Computed values

We ran ωB97X-D3(BJ) on gas-phase ligand exchange between TaBr₅ and TiCl₄ to form TaBr₄Cl and TiBrCl₃ and found that its reaction entropy ΔSr (298 K, 1 bar) is 18.0 J/(mol K) and its zero-point energy correction to the reaction enthalpy is 0.2 kJ/mol. When Ga on Sn's site next to Sb on Sn's site in rutile SnO2 [P42/mnm] (in its lowest form at each charge) is calculated with DD-r2SCAN (remark: the pair may not be bound; the supercell may bias an open shell's anisotropy; not checked against measurements), the change in formation energy per unit tensile biaxial strain in the (001) plane for charge state +2 with the Fermi level at the valence band maximum is 60 meV/% and the strain derivative of the defect formation energy under uniaxial tension along [100], charge state +2, Fermi level at the VBM is 12 meV/%.